Simulation summary

When PbTiAlSnO6 [Pm, No. 6] is calculated with SevenNet-l3i5 (machine-learned potential) (remark: doubtful: the cell and its end members may not have kept one structure), the ΔE_mix vs. Amm2 PbTi2SnO6 and Amm2 PbAl2SnO6 is 33.86 meV atom⁻¹.